compound, system, method, remark, TS C···N distance (bond cleavage) [Å], "abs(ν_imag) at the TS, rigid slab [cm-1]", transition-state net Bader charge of the adsorbate [e], "ZPE correction to Ea,fwd [eV]"
elementary step CCN* + * → C2* + N* on Rh(211), -, rev-vdW-DF2, -, 1.78, 458, -1.10, -0.05
fragmentation of surface-bound CH3NC into surface-bound CH3N and a carbon adatom on the silicon-terminated (021) face of C49 TiSi2 (axes chosen so that a < c < b), -, rev-vdW-DF2, -, 1.91, 406, -2.68, -0.06
CHNH2* → NH2* + CH* on Si-terminated NbSi2(10-12), -, rev-vdW-DF2, -, 2.00, 461, -1.47, -0.08
HCN* → CH* + N* on Ru(0001) already carrying 7.9 × 10¹⁴ F adatoms/cm², 1.02 nm² cell, rev-vdW-DF2, "the layer rearranges into a higher form than its reference, and a lower one may exist; the barrier may be too low, as DFT didn't follow the whole path", 1.87, 315, -0.90, -0.04
elementary step CH3NH(ad) → CH3(ad) + NH(ad) on ε-TaN(10-11) terminated by N atoms, -, rev-vdW-DF2, -, 1.92, 667, -0.79, -0.13
the reaction CHNH2* → NH2* + CH* on Al/Sc-terminated Al3Sc(111), -, rev-vdW-DF2, -, 2.31, 258, -1.88, -0.12
the reaction CH3C(CH2)(CH3)N* → CH3C(CH2)CH3* + N* on Mo/Si-terminated tetragonal MoSi2(110), -, rev-vdW-DF2, -, 2.06, 315, -1.87, -0.05
the reaction CH2NH2* → CH2* + NH2* on Si-terminated ZrSi2(021) (axes c < a < b), -, rev-vdW-DF2, -, 2.08, 522, -1.01, -0.13
loss of a C atom from CNH* to give NH* + C* on an Al-terminated θ-CuAl2(001) slab, -, rev-vdW-DF2, -, 2.17, 359, -3.06, -0.07
CH2CHCHN(CH2)CH2* → CH2NCH2* + CH2CHCH* on Si-terminated NiSi2(111), -, rev-vdW-DF2, -, 2.02, 486, -1.89, -0.15
CH3N(CH2)CHO(ads) → CH3NCHO(ads) + CH2(ads) on Cu(111), -, rev-vdW-DF2, -, 2.04, 358, -0.66, -0.13
CH3NCH* → CH3N* + CH* on Si-terminated CoSi2(111), -, rev-vdW-DF2, -, 2.32, 165, -1.85, -0.09